compound	case	method	remark	isotropic ²⁷Al hyperfine coupling a [MHz]	axial ²⁷Al hyperfine coupling b (A∥ = a + 2b) [MHz]
alpha-alumina	pair made of substitutional Zn on the Al site and substitutional Zr on the Al site, charge -1, spin 1/2, about C1 symmetry, nucleus: Al with 6 O at 1.81 to 2.00 Å, 3.29 Å from the atom with the most spin	DD-PBE0 on HSE06 geometries	the isotropic part lacks core polarization	15.2	0.79
wurtzite aluminum nitride	pair made of substitutional B on the Al site and the N self-interstitial, charge +2, spin 1/2, about Cs symmetry, nucleus: Al with 4 N at 1.85 to 1.94 Å, 2.74 Å from the atom with the most spin, mean of 2 alike	DD-PBE0 on HSE06 geometries	the isotropic part lacks core polarization	40.6	4.06